DFT results

| Compound | Space group | System | Method | Remark | Result |
|---|---|---|---|---|---|
| orthorhombic IrSi (iridium monosilicide) | Pnma | V(Ir) | RPBE + transition-state theory with r2SCAN vibrations | the same calculation in r2SCAN missed its lab check on diffusion in compounds; the perfect crystal would probably distort at 0 K; a lower path may exist; the crystal distorts easily, so it may depend on the cell | log10 of the defect diffusion coefficient along the a axis in cm²/s at 300 °C -24.9 |
| tetragonal W₅Si₃ (pentatungsten trisilicide) | I4/mcm | substitutional Si on the W sublattice paired with a single W vacancy | r2SCAN + transition-state theory with r2SCAN vibrations | this method missed its lab check on diffusion in compounds; a lower path may exist | log10 of the defect diffusivity in the basal plane in cm²/s at 300 °C -36.0 |
| tetragonal Al₃Hf | I4/mmm | V(Al), Strukturbericht D0_22 | PBEsol + transition-state theory with r2SCAN vibrations | the same calculation in r2SCAN missed its lab check on diffusion in compounds | log10 of the defect diffusivity in the basal plane in cm²/s at 300 °C -10.3 |
| the Ru adatom on Ru/Si-terminated CsCl-type RuSi(211) | - | ideal cut | RPBE + transition-state theory with r2SCAN vibrations | the same calculation in r2SCAN missed its lab check on pure metals' adatoms; its lowest form is Ru on Si's site plus Si adatom; uses lower magnetic states in which it wasn't relaxed; this ideal face wouldn't be stable in equilibrium | log10 of the defect diffusivity along [01-1] in cm²/s at 300 °C -15.4; base-10 logarithm of the surface mass-transport coefficient δD in cm³ s⁻¹ in the [01-1] direction at 100 °C, stoichiometric material -56.8; base-10 logarithm of the surface mass-transport coefficient δD in cm³ s⁻¹ in the [01-1] direction at 300 °C, stoichiometric material -40.3; base-10 logarithm of the surface mass-transport coefficient δD in cm³ s⁻¹ in the [01-1] direction at 400 °C, stoichiometric material -35.7 |
| Si adatom on the Si/Ta-terminated (110) surface of CuAl₂-type Ta₂Si | - | ideal bulk truncation, energetically most favorable termination | PBEsol + transition-state theory with r2SCAN vibrations | the same calculation in r2SCAN missed its lab check on pure metals' adatoms; this ideal face wouldn't be stable in equilibrium | log₁₀(D_⊥ / cm² s⁻¹) of the defect at 300 °C, perpendicular to [001] -11.7 |
| Ni adatom on Ni-terminated δ-Ni2Si(100) | - | ideal bulk truncation, energetically most favorable termination | RPBE + transition-state theory with r2SCAN vibrations | the same calculation in r2SCAN missed its lab check on pure metals' adatoms | log10 of the defect diffusivity along [010] in cm²/s at 300 °C -10.9; base-10 logarithm of the surface mass-transport coefficient δD in cm³ s⁻¹ in the [010] direction at 100 °C, stoichiometric material -28.0; base-10 logarithm of the surface mass-transport coefficient δD in cm³ s⁻¹ in the [010] direction at 300 °C, stoichiometric material -21.7; base-10 logarithm of the surface mass-transport coefficient δD in cm³ s⁻¹ in the [010] direction at 400 °C, stoichiometric material -19.9 |
| the Si vacancy on Rh-terminated Pnma Rh2Si(100) | - | ideal cut, lowest-energy termination | RPBE + transition-state theory with r2SCAN vibrations | the same calculation in r2SCAN missed its lab check on pure metals' adatoms | log10 of the defect diffusivity along [010] in cm²/s at 300 °C -14.8; base-10 logarithm of the surface mass-transport coefficient δD in cm³ s⁻¹ in the [010] direction at 100 °C, stoichiometric material -37.6; base-10 logarithm of the surface mass-transport coefficient δD in cm³ s⁻¹ in the [010] direction at 300 °C, stoichiometric material -28.1; base-10 logarithm of the surface mass-transport coefficient δD in cm³ s⁻¹ in the [010] direction at 400 °C, stoichiometric material -25.5 |
| Ru2Si | Pnma | Si on Ru's site paired with one Ru vacancy | r2SCAN + transition-state theory with r2SCAN vibrations | this method missed its lab check on diffusion in compounds; a lower path may exist | log10 of the defect diffusion coefficient along the a axis in cm²/s at 300 °C -15.4 |